Computed values

La4ZnGaO in Cmcm by r2SCAN → L* value 79, a* coordinate in CIELAB color space 0.00, CIELAB yellow-blue coordinate b* 0.00, chroma (C*_ab) 0.00
cubic Mg3Rh3Si8 in #216 by r2SCAN → L* value 74, a* coordinate in CIELAB color space 7, CIELAB yellow-blue coordinate b* 0.00, chroma (C*_ab) 7